DFT results

- La2Cu2O5 [#55], (010)-oriented surface, d_slab = 5.2 Å: DFT-LDA (remark: doubtful) work function Φ 4.60 eV
- Nb4Mo [#87], (100)-oriented surface, d_slab = 10.9 Å: HISS work function Φ 3.94 eV